{"compound": "elementary step CH3OH* ⟶ CH3O* + H* on a Ru(10-15) surface precovered with 2,4-dimethylpentadienyl (C7H11) at 1.2 nm⁻²", "system": "1.69 nm² cell, dmpd: 2,4-dimethylpentadienyl", "method": "rev-vdW-DF2", "remark": "this method missed its lab check on clean surfaces' barriers; any barrier to entering the layer is left out", "energy of the transition state relative to the gas-phase reactant [eV]": -0.52}